Calculated properties

G0W0 with spin-orbit coupling predicts that barium niobium vanadium oxide (BaNb₂V₂O₁₁) [R3̄m] has a theoretical band gap of 3.87 eV. G0W0 with spin-orbit coupling gives bismuth orthoborate [P2₁/c] a theoretical band gap of 4.67 eV. r2SCANh predicts that Ag8MgZn15Ga8S32 [I-4] has a theoretical band gap of 2.75 eV. Experimentally, PtAl2 (Fm-3m) has a band gap of 0 eV (a metal, no gap). r2SCAN+rVV10 predicts that fluorite-type platinum dialuminide [Fm3̄m] has a theoretical band gap of 0.00 eV. r2SCANh gives yttrium scandium vanadium nitride (Y₈Sc₁₈VN₂₇) [C2/m] a theoretical band gap of 0.74 eV. HSE06 hybrid DFT predicts that SrGa2Te2Se2 [Cccm] has a theoretical band gap of 1.80 eV. HSE06 hybrid DFT gives gadolinium yttrium oxide (Gd₃Y₁₃O₂₄) [P1] a theoretical band gap of 5.52 eV. r2SCAN meta-GGA gives scandium indium sulfide (Sc₃InS₆) [C2/c] a theoretical band gap of 1.63 eV.